compound & symmetry & method & shortest Mo–O bond length [Å] & shortest Sb–O bond length [Å] \\
\hline
Mo$_2$SbO$_8$ & C2/m & r²SCAN+U+rVV10 & 1.77 & 1.97 \\